DFT results

With DFT-r2SCAN, we obtain for SnSi3Ge2C2 in Pm a mean nearest-neighbor distance dNN(Si) of 2.123 Å and a mean nearest-neighbor distance dNN(Ge) of 2.131 Å.